Calculated properties

Compound & Case & Theory & Remark & lg(k_des/s⁻¹) at T = 200 °C & lg(k_des/s⁻¹) at T = 300 °C & lg(k_des/s⁻¹) at T = 400 °C \\
\hline
Ru(EtCp)2 adsorbed on Ru/Si-terminated CsCl-type RuSi(110) & - & detailed balance with unit sticking on r²SCAN+rVV10//rev-vdW-DF2 & the same calculation in rev-vdW-DF2 missed its lab check on binding energies & 6.7 & 8.5 & 9.8 \\
CH3Cl adsorbed on the Mo(321) surface & - & detailed balance with unit sticking on RPBE//rev-vdW-DF2 & the same calculation in rev-vdW-DF2 missed its lab check on binding energies & 13.1 & 13.4 & 13.5 \\
Si(CH3)3(OC(CH3)(CHC(CH3)(O)))* on Cu(111) & - & detailed balance with unit sticking on r²SCAN+rVV10//rev-vdW-DF2 & the same calculation in rev-vdW-DF2 missed its lab check on binding energies & 4.9 & 7.2 & 8.9 \\
NiAl(110) slab with Al/Ni termination carrying adsorbed Al(CH3CH(CH2)CH3)3 & - & detailed balance with unit sticking on rev-vdW-DF2 & this method missed its lab check on binding energies; some starts fell apart, so it may be short-lived & 5.8 & 8.0 & 9.6 \\
cyclic CH(SiH3)CHCHCHCH adsorbed on the Si-terminated (10-11) surface of hexagonal MoSi2 & - & detailed balance with unit sticking on r²SCAN+rVV10//rev-vdW-DF2 & the same calculation in rev-vdW-DF2 missed its lab check on binding energies & 4.1 & 6.5 & 8.1 \\
C2H4 on Al/Rh-terminated RhAl(110) & - & detailed balance with unit sticking on rev-vdW-DF2 & this method missed its lab check on binding energies & 5.1 & 6.9 & 8.2 \\
AlCl adsorbed on the Ni(111) surface & - & detailed balance with unit sticking on r²SCAN+rVV10//rev-vdW-DF2 & the same calculation in rev-vdW-DF2 missed its lab check on binding energies & -18.7 & -12.7 & -8.6 \\
surface-bound SiCl2I2 on (210)-oriented TiSi (silicon termination, axial lengths b < c < a) & - & detailed balance with unit sticking on rev-vdW-DF2 & this method missed its lab check on binding energies; an adsorbate has partly split; some starts fell apart, so it may be short-lived & -4.5 & -0.9 & 1.7 \\
chd adsorbed on Si-terminated C49-TiSi2(021) (axes a < c < b) & chd: 1,3-cyclohexadiene & detailed balance with unit sticking on optB88-vdW//rev-vdW-DF2 & the same calculation in rev-vdW-DF2 missed its lab check on binding energies & 4.5 & 6.8 & 8.5 \\
AlCl on Al/Sc-terminated Al3Sc(111) & - & detailed balance with unit sticking on RPBE//rev-vdW-DF2 & the same calculation in rev-vdW-DF2 missed its lab check on binding energies & -2.7 & 0.5 & 2.7 \\
AlCp adsorbed on Al/Co-terminated CoAl(110) & - & detailed balance with unit sticking on RPBE//rev-vdW-DF2 & the same calculation in rev-vdW-DF2 missed its lab check on binding energies & -7.5 & -3.4 & -0.5 \\
MoOI2 adsorbed on Si-terminated Mo5Si3(110) & - & detailed balance with unit sticking on RPBE//rev-vdW-DF2 & the same calculation in rev-vdW-DF2 missed its lab check on binding energies & -10.2 & -5.0 & -1.3 \\
SiFI3 adsorbed on Si-terminated MnP-type RhSi(011) (axes b < a < c) & - & detailed balance with unit sticking on optB88-vdW//rev-vdW-DF2 & the same calculation in rev-vdW-DF2 missed its lab check on binding energies; some starts fell apart, so it may be short-lived & 7.4 & 9.0 & 10.1 \\
SiO adsorbed on Ir(211) & - & detailed balance with unit sticking on r²SCAN+rVV10//rev-vdW-DF2 & the same calculation in rev-vdW-DF2 missed its lab check on binding energies & -32.6 & -24.0 & -18.0 \\
BH2F adsorbed on Ru(0001) & - & detailed balance with unit sticking on rev-vdW-DF2 & this method missed its lab check on binding energies; a bond is so stretched that an adsorbate may be little more than its pieces & -7.7 & -3.6 & -0.7 \\
IrF6/IrSi(011), Si-terminated, axes b < a < c & - & detailed balance with unit sticking on rev-vdW-DF2 & this method missed its lab check on binding energies & -29.9 & -22.0 & -16.4 \\
Al(CH2CHCH2)(C2H5)2 adsorbed on Al/Ir-terminated IrAl(110) & - & detailed balance with unit sticking on rev-vdW-DF2 & this method missed its lab check on binding energies & -10.3 & -5.0 & -1.2 \\
NH3 adsorbed on Pt(111) & - & detailed balance with unit sticking on optB88-vdW//rev-vdW-DF2 & the same calculation in rev-vdW-DF2 missed its lab check on binding energies & 4.1 & 6.0 & 7.3 \\
SiH2Cl2/PtSi(011), Si-terminated, axes b < a < c & - & detailed balance with unit sticking on r²SCAN+rVV10//rev-vdW-DF2 & the same calculation in rev-vdW-DF2 missed its lab check on binding energies & 11.9 & 12.5 & 12.8 \\
SiF4 adsorption on Ni-terminated δ-Ni2Si(100), axes ordered b < a < c & - & detailed balance with unit sticking on optB88-vdW//rev-vdW-DF2 & the same calculation in rev-vdW-DF2 missed its lab check on binding energies & 11.8 & 12.2 & 12.5 \\
AlBr2I adsorbate on Al-terminated γ-TiAl (110) & - & detailed balance with unit sticking on r²SCAN+rVV10//rev-vdW-DF2 & the same calculation in rev-vdW-DF2 missed its lab check on binding energies; the slab's lower magnetic state isn't used & -6.4 & -2.3 & 0.5 \\
CH3CH2CH3 adsorbed on Si-terminated ZrSi2(021) (axes c < a < b) & - & detailed balance with unit sticking on r²SCAN+rVV10//rev-vdW-DF2 & the same calculation in rev-vdW-DF2 missed its lab check on binding energies & 12.3 & 12.7 & 13.0 \\
Al(CH3CH(CH2)CH3)2I adsorbed on Al-terminated Al3Ti(110) & - & detailed balance with unit sticking on rev-vdW-DF2 & this method missed its lab check on binding energies; some starts fell apart, so it may be short-lived & 3.8 & 6.4 & 8.2 \\
I2 adsorbed on Si-terminated CoSi2(111) & - & detailed balance with unit sticking on r²SCAN+rVV10//rev-vdW-DF2 & the same calculation in rev-vdW-DF2 missed its lab check on binding energies; some starts fell apart, so it may be short-lived & 3.2 & 5.3 & 6.7 \\